* clean (0001) surface of ruthenium, Si atom (bonded to N and 3 C) of intact adsorbed trimethyl(pyrrolidino)silane, areal coverage of 0.99 per square nanometer: r2SCAN+rVV10 bonded Si–N distance 1.81 angstrom, min. Si-C bond distance 1.86 angstrom, maximum Si–C bond length 1.88 angstrom, height along the surface normal, measured from the adsorbate-free slab's topmost heavy atom 3.4 angstrom
* β-Si3N4 (P63/m), Mg on Si's site next to Si on N's site, charge +1, Cs symmetry: r2SCAN shortest Si–N bond length at the defect 1.877 angstrom, net spin magnetic moment 0 μ_B